crystal  space group  case  functional  remark  result
orthorhombic antipolar HfO₂ (space group No. 61, Pbca) containing indium on 12.5% of its cation sites and charge-balancing oxygen vacancies on 3.12% of its O sites  -  fully relaxed Hf₂₈In₄O₆₂ supercell, one special quasi-random structure  DFT (PBEsol)  not checked against measurements  shortest edge of the pseudocubic cell 5.033 Å; middle edge of the pseudocubic cell 5.048 Å; longest edge of the pseudocubic cell 5.230 Å
HfO₂  P2₁/c  baddeleyite-type, a < b < c setting, β = 100°, uniaxial strain ⊥ (100), no lateral cell relaxation  DFT (PBEsol)  -  true tensile stress (at 1.2% tensile strain) 4.17 GPa; true tensile stress (at 3% tensile strain) 10.4 GPa; true tensile stress (at 6% tensile strain) 20.5 GPa; true tensile stress (at 9% tensile strain) 28.8 GPa